| crystal | case | method | remark | mean bond length of S [Å] |
|---|---|---|---|---|
| tetragonal (P42/nmc) ZrO2 with S on 6.25% of the anion sites | stress-free, Zr32O60S4 cell | r²SCAN+rVV10 | the tetragonal cell is distorted, and is tetragonal only on average | 2.556 |